Simulation summary

Formula, Symmetry, Method, Result
PtMnSi, No. 187, r²SCAN, imaginary dielectric function ε2 (interband only) at 0.5 eV 14; imaginary dielectric function ε2 (interband only) at 0.75 eV 19; imaginary dielectric function ε2 (interband only) at 1 eV 17; imaginary dielectric function ε2 (interband only) at 1.25 eV 12; imaginary dielectric function ε2 (interband only) at 1.5 eV 13; imaginary dielectric function ε2 (interband only) at 2 eV 18
Pt2RuSc4, No. 166, r²SCAN, formation enthalpy -1.03 eV atom⁻¹
AlY2Ge3, No. 62, r²SCAN, 4p orbital population per Ge atom (occupied states) 2.9; occupied Ge 4p band center relative to the Fermi level -3.16 eV
MnTl2I2Br2, No. 12, HSE06, theoretical band gap 3.33 eV
ZnAgLa, No. 44, r²SCAN, electronic DOS at the Fermi energy 0.60 per eV per atom
RhNbAs, No. 62, r²SCAN, interband ε2 averaged over 800–2500 nm 29
ZrLaF7, No. 4, r²SCAN, bulk modulus B 43 GPa
VNi5Rh6, Immm, r²SCAN, orbital-resolved DOS at EF for V 3d (eV⁻¹ per V atom) 0.64; orbital-resolved DOS at EF for Ni 3d (eV⁻¹ per Ni atom) 0.98; orbital-resolved DOS at EF for Rh 4d (eV⁻¹ per Rh atom) 0.87